Calculated properties

Calculations on orthorhombic TlAgCa$_2$O$_4$ (space group Cmmm, #65) with DFT (r2SCAN) yield a share of O p in the states at the Fermi level of 59 %.